DFT results

| Formula | Case | Method | Remark | Activation barrier (from the adsorbed state) [eV] | Transition-state energy (relative to the separated reactants) [eV] | Reverse barrier (from the adsorbed products) [eV] | Overall barrier (largest rise from any state to a later one, desorption included) [eV] |
|---|---|---|---|---|---|---|---|
| α-cristobalite SiO2(101) with 4.9 single silanols per nm² | reaction O-TaCl4* + NH3 → O-TaCl3(NH2)* + HCl (co-reactant's ligand exchange; following O-H* + TaCl5 → O-TaCl4* + HCl; the grafted Ta is bonded to one O and one OH of the surface), 1.63 nm² cell | r²SCAN+rVV10 | this method missed its lab check on barriers | 1.54 | 0.05 | 0.01 | 1.98 |